{"formula": "amorphous ternary oxide containing indium and gallium in a mole ratio of 2 to 1", "case": "O atom (bonded to 1 In and 2 Ga; to 2 In and 2 Ga without the defect; 3.91 Å from the defect) at interstitial H (charge -1; as H on metal; nearest metals In at 1.9 Å, In at 1.9 Å, Ga at 2.5 Å, Ga at 2.6 Å and In at 3.2 Å)", "xc": "r²SCAN", "remark": "not checked against measurements; a learned potential made the glass; usually not the lowest form at this charge; includes a lasting rearrangement of the glass; without the cell's charged background, about 0.2 eV higher per unit of positive charge; with the core hole its sign may differ", "initial-state O 1s core-level shift (CLS) from the mean O binding energy in the defect-free film [eV]": -0.04, "O 1s binding energy shift without final-state effects, relative to the same atom in the absence of the defect [eV]": -0.07}
{"formula": "scission of chemisorbed CH3C(CH)C(CH2)CH3 into adsorbed CH3C(C)C(CH2)CH3 and adsorbed H on CsCl-type RuSi(110) with Ru/Si termination", "xc": "harmonic transition-state theory on optB88-vdW//rev-vdW-DF2", "remark": "the same calculation in rev-vdW-DF2 missed its lab check on barriers", "log10(kf/s⁻¹) at 200 °C": 8.8, "log10(kf/s⁻¹) at 300 °C": 9.8, "log10(kf/s⁻¹) at 400 °C": 10.5, "log10 of the reverse rate coefficient in s⁻¹ per surface site at 300 °C, for unit coverages of the reacting species": 9.4}